Simulation summary

1. otherwise pristine AlN(10-10) surface, reaction SiH2Cl2(g) + NH2* → NH(SiH2Cl)* + HCl(g) (exchange with a surface group; the two bonds swap partners) at a surface Al atom, a neighbouring N bears H, 1.23 nm² cell: rev-vdW-DF2//r2SCAN+rVV10 (remark: not checked against measurements; the reference surface relaxed to a lower form; the surface rearranged as it relaxed) ΔE_ads of the pre-reaction complex (negative when bound) -3.03 eV, E_rxn (non-interacting reactants to non-interacting products) 0.06 eV
2. initially clean W(110) surface with O at a coverage of 1.2 × 10¹⁴ cm⁻², recoil ejection of W from the surface, kick along the outward normal to the W atom, which has 10 W-W and 1 W-O bonds to the surface and lies 1.16 Å below the highest atom, 0.85 nm² cell at 0 K, one trajectory after a recoil of 11.45 eV: r2SCAN molecular dynamics backward pull on the W atom 15.86 fs into the trajectory 4.13 eV/Å, backward pull on the W atom 33.25 fs into the trajectory 2.73 eV/Å, backward pull on the W atom 51.25 fs into the trajectory 3.31 eV/Å, backward pull on the W atom 69.25 fs into the trajectory 3.45 eV/Å, backward pull on the W atom 93.25 fs into the trajectory 2.24 eV/Å, backward pull on the W atom 120.25 fs into the trajectory 3.08 eV/Å
3. an O vacancy holding one H in amorphous Al-Sn-Zn oxide (Al:Sn:Zn = 1:2:4), mean over sites, Fermi level at the conduction band minimum, against ½O2 and ½H2: r2SCAN (remark: a learned potential made the glass; not checked against measurements; some of its traps are shallow in r2SCAN, and may ionise in a larger cell; at some sites another trap is over 1 eV lower) E_form, charge state -1 4.23 eV
4. amorphous InGaZnO4 with a surface OH density of 6.9 nm⁻², C atom (bonded to N and 3 C; C-N 1.47 Å, C-C 1.53 Å) of intact adsorbed SiH2(NHtBu)2, coverage 0.43 per nm²: HSE06 ΔSCF on r2SCAN+rVV10 geometries (remark: not checked against measurements; one small patch, and a learned potential made the glass; the surface is metastable, as it has a lower form; a bond of the surface opens) core-level C 1s binding-energy shift (relative to C bonded to N and 3 C in gaseous SiH2(NHtBu)2) -0.88 eV
5. supported 3-atom Mn cluster on hydroxylated m-HfO2(-111) bearing 2.3 terminal and 2.3 bridging OH groups per square nanometre, lowest flat-lying form: r2SCAN+rVV10 shortest Mn-Mn distance in the cluster 2.47 Å, nearest-neighbor distance to a surface O atom 2.05 Å, Q_Bader of the cluster 0.92 e, net spin magnetization of the cluster by Hirshfeld partitioning 4.9 Bohr magnetons, cluster/support interaction energy with the isolated cluster kept at its adsorbed geometry (positive for attraction) 3.71 eV
6. antimony replacing one titanium atom 1.3 Å below the silicon-terminated (021) face of C49-TiSi2, axes a < c < b, Sb relaxes off the site: r2SCAN+rVV10 on rescaled rev-vdW-DF2 geometries (remark: the same calculation in rev-vdW-DF2 missed its lab check on pure metals; the real surface would probably be partly covered by its own adatoms; reference state: metastable, as a structure with a displaced host atom lies over 1 eV lower) segregation energy relative to the equivalent site 4.5 Å below the surface (negative if this site is favored) -3.61 eV
7. NiAl (Pm-3m), Sc on Ni's site, rich limits set by the pure elements or spontaneous vacancies, ignoring other compounds: RPBE on r2SCAN geometries (remark: not checked against measurements) solution energy of Sc under Ni-rich conditions, relative to bulk Sc 1.99 eV, solution energy of Sc under Al-rich conditions, relative to bulk Sc 0.95 eV
8. bulk ScF3 (Pm-3m), etch reaction ScF3(s) + 2 PEt3(g) → ScF3(PEt3)2(g): rev-vdW-DF2//r2SCAN+rVV10 (remark: only r2SCAN+rVV10 has a lab check's verdict) overall reaction energy per atom removed 1.10 eV
9. unsaturated bond on a Si atom bonded to three C atoms, close to the interface of SiO2 on the polar faces of 4H-SiC, model 3, 0.6 Å into the 4H-SiC from interface 1, the Si face, (0001), of 4H-SiC against SiO2, total charge 0, reaction: Si• + HF → Si-F + H: RPBE (remark: one path at one site in one model; not checked against measurements) ΔE(∞), reactants and products each at infinite separation -0.24 eV
10. H-saturated Si(001)-(2×1) surface, reaction Si(SiH3)4(g) + H* → Si(SiH3)3* + SiH4(g) (exchange with a surface group; the two bonds swap partners) at a surface Si atom, 2.36 nm² cell: r2SCAN+rVV10 Si···Si distance at the TS (bond formation) 2.80 Å, TS bond length of the new Si-H bond 1.72 Å, Si-Si distance at the transition state (a bond that the reaction breaks) 2.57 Å, saddle-point distance R(Si···H) of the bond broken in the reaction 1.66 Å, lower limit on ν_i of the TS imaginary mode 323 cm-1
11. gaseous PbMe4, name: tetramethyllead: G0W0@ωB97X-D3(BJ)//ωB97X-D3(BJ) (remark: not checked against measurements) electron binding energy of occupied level 2, numbered downward from the highest with degenerate levels taken together 13.9 eV, electron binding energy of occupied level 3, numbered downward from the highest with degenerate levels taken together 15.7 eV, electron binding energy of occupied level 4, numbered downward from the highest with degenerate levels taken together 21.7 eV, electron binding energy of occupied level 5, numbered downward from the highest with degenerate levels taken together 22.5 eV
12. InAlP2 (P-4m2), Ti on Al's site, with the pure elements as reservoirs: r2SCAN with HSE06 band edges (remark: not checked against measurements) E_form (E_F at midgap) 0.60 eV, most stable charge state with the Fermi level at midgap 0.00 e
13. In-Ga-Zn oxide (amorphous, 3:1:1 metal atomic ratio), In atom (neighbours O at 2.09, 2.11, 2.15 and 2.21 Å; nearest metal In at 3.15 Å; 2.01 Å from the defect) with the most spin in its sphere at an O vacancy with one H 3.0 Å away (charge 0; as H on metal; the missing O was bonded to 2 In, 1 Ga and 1 Zn; the metals nearest to the vacant site are In at 2.0 Å, In at 2.1 Å, In at 2.5 Å, Zn at 2.6 Å and Ga at 3.2 Å): LAK on r2SCAN geometries (remark: a learned potential made the glass; this form is never the stable one in HSE06) spin-up minus spin-down s-electron count in the atomic PAW sphere 0.085 electrons, spin-up minus spin-down p occupancy of the atom's PAW sphere 0.070 electrons, local d spin magnetization in the PAW sphere 0.007 electrons
14. β-Ga2O3 (C2/m), Ca on Ga's site next to a vacancy of Ga, on the Ga site with 4 O neighbours at a mean 1.84 Å and the Ga site with 4 O neighbours at a mean 1.84 Å, net spin 4 μB at charge +2 and 3 μB at charge +1, in a metastable form at charge +1: DD-r2SCAN (remark: it has rearranged away from the named sites; one charge is never the lowest (negative U); the same atoms are lower as another defect; the spin is unsure; such values missed their lab check) emission linewidth at 0 K for electron capture by the +2 charge state 0.59 eV
15. the first transition state in the aqueous oxidation of the Ge-Si bond of GeH2(OH)-SiH3 (a cluster model of SiGe) by H2O2 with HCl, 3 further explicit waters, etchant at 1 mol/L, its parts already together, multistep oxidation; at this point: Si-O forms and H transfer: B3LYP-D4/C-PCM Ge–Si_LG distance (LG: leaving group) 2.540 Å, absolute value of the imaginary frequency 535 cm-1
16. RuO4* → RuO3* + O* on a RuSi(110) slab (CsCl type, Ru/Si-terminated) with a preadsorbed I coverage of 4.1 nm⁻², 0.97 nm² cell: harmonic transition-state theory on rev-vdW-DF2 (remark: this method missed its lab check on clean surfaces' barriers; the surface itself rearranges; the layer rearranges into a higher form than its reference, and a lower one may exist; an earlier saddle may be higher; may be too fast, as any rise to the separated fragments isn't counted) 200 °C forward rate constant, log10(k/s⁻¹) 12.5, 300 °C forward rate constant, log10(k/s⁻¹) 12.6, 400 °C forward rate constant, log10(k/s⁻¹) 12.6, log10 of the reactive sticking coefficient at 300 °C, neglecting site blocking by the layer 0.0
17. an adatom of Ti on free-standing monolayer WSe2 (2H) under 2% biaxial tension: rev-vdW-DF2 (remark: not checked against measurements) binding energy of the free neutral atom to the sheet (positive if bound) 3.23 eV
18. an As dangling bond (backed by three Ga) near the interface of HfO2 on GaAs(110), 1.2 Å into the GaAs from interface 2, the lower (110) face of GaAs against HfO2, total charge 0, reaction: As• + HCl → As-Cl + H: HISS (remark: one path at one site in one model; not checked against measurements) ΔE(∞), reactants and products each at infinite separation 2.19 eV
19. hafnon (hafnium orthosilicate), N substitutional on O neighboring the O vacancy, in its lowest form at each charge: DD-r2SCAN (remark: the supercell may bias an open shell's anisotropy; not checked against measurements) change in formation energy per unit tensile biaxial strain in the (001) plane for charge state +2 with the Fermi level at the valence band maximum -121 meV/%, strain derivative of the defect formation energy for uniaxial stress along [100] (tensile strain positive), charge state +2, E_F at the VBM, minimum over defect orientations -181 meV/%, max. dE_f/dε over orientations (uniaxial stress ∥ [100], tensile ε > 0, q = +2, E_F = E_VBM) 66 meV/%
20. In-Ga-Zn oxide (amorphous, 5:1:3 metal atomic ratio), O atom (bonded to 1 In, 1 Ga and 1 Zn at 1.88 to 2.14 Å), defect-free, quenched sample 5: HSE06 on r2SCAN geometries (remark: such values missed their lab check; a learned potential made the glass) oxygen-17 quadrupolar coupling C_Q 3.71 MHz
21. borophosphosilicate glass (Si28B6P4O75, B:P:Si = 3:2:14), reaction P-O + CH3OH → P-OCH3 + H-O of one molecule with one P-O bond, at one 1.57 Å bond picked as typical, with the attacked P bonded to 4 O, and the leaving O to 1 P and 1 Si at an angle of 163° to the bond: r2SCAN+rVV10 (remark: the glass is a bond-switching model) calculated band gap at Γ of the host cell before the molecule is added 5.78 eV, calculated E_g(Γ) of the cell in the reactant complex 4.40 eV, calculated Γ-point band gap of the product supercell 5.71 eV
22. bare TiN(100), ordered monolayer of the sulfonic acid C10H5F17O3S (R-SO3H → RSO3* + ½ H2, R = 1H,1H,2H,2H-perfluorodecyl), 2.8 molecules per nm², 1 per cell: BEEF-vdW on rev-vdW-DF2 geometries (remark: not checked against measurements) grafting energy per molecule from the vapour onto the ungrafted surface (favourable when negative) -3.39 eV, work function of the bare surface 3.15 eV
23. adsorbate-free Mo (110) facet, C atom (in C4H11NSi; bonded to 3 H and C) of reacted SiH3(NEt2) (split into C4H11NSi (on Mo) and 2 × H (on Mo)), coverage 0.89 per nm²: r2SCAN on r2SCAN+rVV10 geometries (remark: other products may be lower; the hole is probably overscreened in this small cell; a charge-transfer final state, so the main line may lie higher) C Bader charge (core-hole state, incl. hole charge) -1.10 e, core-hole-induced increase in the adsorbate's Bader electron count (overestimates CT) 0.59
24. BAs (F-43m) with Si on 1.56% of the As sites (5.7×10²⁰ cm⁻³), periodic array of neutral dopants, at the undoped r2SCAN lattice, no spin-orbit coupling: HSE06 on r2SCAN geometries (remark: this method missed its lab check) calculated doping-induced band gap change between the host-like band edges -0.060 eV
25. wurtzite GaN (P63mc), In on Ga's site next to Sc on Ga's site, charge 0, atom: Sc with 4 N at 2.05 to 2.07 Å, part of the defect: r2SCAN Sc Bader charge q (ground state) 1.87 e
26. Nb4N3 (I4/mmm), Au diffusion via vacancies, on Nb's site, paired with a vacancy of Nb: PBEsol on r2SCAN geometries (remark: the same calculation in r2SCAN missed its lab check) diffusion activation energy at constant vacancy concentration 3.08 eV
27. anatase titania, Ni substitutional on Ti, net spin 0 μB at charge 0 and 1 μB at charge -1: DD-r2SCAN (remark: the same atoms are lower as another defect; such values missed their lab check) reorganisation energy λ for q = 0, starting at the q = -1 equilibrium geometry 0.92 eV, Huang–Rhys factor in charge state 0, starting from the geometry of charge state -1 14, ħω_eff, charge state q = 0, along the 0/-1 configuration coordinate 57 meV, reorganisation energy λ for q = -1, starting at the q = 0 equilibrium geometry 0.98 eV, Huang–Rhys factor in charge state -1, starting from the geometry of charge state 0 15, ħω_eff, charge state q = -1, along the 0/-1 configuration coordinate 58 meV
28. elementary step Rh(hfac)(CO)2* → Rh(hfac)(CO)* + CO* on Zn-precovered Rh(111) (15.9 Zn/nm²), 1.57 nm² cell, hfac: hexafluoroacetylacetonate: harmonic transition-state theory on optB88-vdW//rev-vdW-DF2 (remark: the same calculation in rev-vdW-DF2 missed its lab check on clean surfaces' barriers; the barrier may be too high, as the path starts above the reactants' lowest state; may be too fast, as any rise to the separated fragments isn't counted) 200 °C forward rate constant, log10(k/s⁻¹) 4.9, 300 °C forward rate constant, log10(k/s⁻¹) 6.6, 400 °C forward rate constant, log10(k/s⁻¹) 7.7, log10 of the reactive sticking coefficient at 300 °C -1.8
29. vacuum-separated Hf0.5Zr0.5O2 (001) slab containing 6 cation planes and constructed from the tetragonal structure (space group P42/nmc), indexed on a 3.6 × 3.6 × 5.2 Å cell, Hf and Zr in alternate planes, with 1 × (O replaced by 2 Cl) on each face per 26 Å² cell: one-shot HSE06 on r2SCAN+rVV10 orbitals and geometries (remark: not checked against measurements; the bare film is only metastable; it may have no barrier to the lower form; only metastable) reaction energy relative to the bare film per O replaced by 2 Cl, consuming HCl and releasing H2O (negative if favorable) -0.098 eV, ionization energy shift with respect to the bare film (referenced to the bulk band edge, average of both faces) 1.06 eV
30. oxygen-doped 2H-MoS2 (P63/mmc) at a doping concentration of 2.3×10²¹ cm⁻³ (6.25% of S sites), bulk layered crystal, periodic array of neutral dopants, at the undoped r2SCAN+rVV10 lattice, no spin-orbit coupling: LAK on r2SCAN+rVV10 geometries (remark: not checked against measurements) number of free charge carriers in the host bands per impurity atom 0.00
31. SiO2(101) (α-cristobalite, OSiMe3: 2.4 nm⁻², OH: 2.4 nm⁻²), C atom (in a molecule with no bond to the surface; bonded to H, C and N; 0.2 Å above the adsorbate-free surface's top heavy atom) of intact adsorbed imidazole, coverage 0.61 per nm²: r2SCAN ΔSCF on r2SCAN+rVV10 geometries (remark: not checked against measurements; one of several forms of this termination) core-level C 1s binding-energy shift (relative to C bonded to H, C and N in gaseous imidazole, 1.37 and 1.37 Å from its heavy neighbours) -0.44 eV, initial-state part of the C 1s shift (relative to C bonded to H, C and N in gaseous imidazole, 1.37 and 1.37 Å from its heavy neighbours) 0.51 eV, final-state (screening) part of the C 1s shift (relative to C bonded to H, C and N in gaseous imidazole, 1.37 and 1.37 Å from its heavy neighbours) -0.95 eV
32. Hf–O bond cleavage in Hf(OH)F2-OHf(OH)3 (a cluster model of HfO2) by HF in aqueous solution, 3 further explicit waters, etchant at 1 mol/L, a path on which the metal first binds the new group: LC-ωPBE-D3(BJ)/SMD//B3LYP-D4 (remark: this method missed its lab check; the change with temperature is unreliable; the metal has fewer neighbors than in many solids, so may react far more easily than its film; the metal may hold too few waters; ωB97M-V's barriers on metals are below measured ones; forms with a further bridge, which can be much lower, were left out) log10 of the reaction rate per bond in 1/s from the Eyring equation at 80 °C with 1 M etchant 3.2